Computed values

W3O6(BO3)2 (P31m)
functional: r²SCAN
net moment: 0.00 μB per atom

ZnIBr3 (Fddd, No. 70)
functional: r2SCAN+rVV10
net moment: 0.00 μB per atom

K2Li2Th3P4 (P-3m1, No. 164)
functional: r2SCAN+rVV10
net moment: 0.00 μB per atom

NaLi2PdH3 (P4/mmm, No. 123)
functional: PBEsol
net moment: 0.00 μB per atom

Tl3SbO3 (P63, No. 173)
functional: r²SCAN
net moment: 0.00 μB per atom

TiGePo (I4/mmm, No. 139)
functional: r2SCAN+rVV10
net moment: 0.00 μB per atom

KNbO3 (potassium niobate) (Amm2, No. 38)
functional: r²SCAN
net moment: 0.00 μB per atom

LaCoO3 (R-3c)
functional: r2SCAN+U
net moment: 0.00 μB per atom
observed: LaCoO3 (phase not stated): saturation moment per atom = 0.14 μB (epitaxial film under tensile strain)

Li2TiNiAl4 (P4/mmm, No. 123)
functional: PBE
net moment: 0.00 μB per atom

SrBi (Pm-3m)
functional: LDA
net moment: 0.00 μB per atom

V6IrSi (Pm-3, No. 200)
functional: r²SCAN
net moment: 0.00 μB per atom

Au2XeSe (P4/nmm, No. 129)
functional: r2SCAN+D4
net moment: 0.00 μB per atom

YTeSeS (Cmcm, No. 63)
functional: r2SCAN+rVV10
net moment: 0.00 μB per atom

Mn3GeSeS3 (R3m)
functional: r2SCAN+rVV10
net moment: 0.00 μB per atom

LiSiON (P3m1, No. 156)
functional: r²SCAN
net moment: 0.00 μB per atom

LuGaGe (Cmcm, No. 63)
functional: r²SCAN
net moment: 0.00 μB per atom

HfVP (I4/mmm, No. 139)
functional: PBEsol
net moment: 0.00 μB per atom

As2P2S4 (C2/c, No. 15)
functional: r²SCAN
net moment: 0.00 μB per atom

Li3MoF6 (P-3c1, No. 165)
functional: r2SCAN+U
remark: the magnetic order is undecided
net moment: 0.00 μB per atom

AgTaS3 (Cmcm, No. 63)
functional: r²SCAN
net moment: 0.00 μB per atom

GaS (gallium(II) sulfide) (Pnnm, No. 58)
functional: HSE06
net moment: 0.00 μB per atom

TlPbBr3 (Cmcm, No. 63)
functional: r2SCAN+rVV10
net moment: 0.00 μB per atom

RbSbTe2 (R-3m)
functional: r²SCAN
net moment: 0.00 μB per atom

NbPtSn (P63/mmc, No. 194)
functional: LDA
net moment: 0.00 μB per atom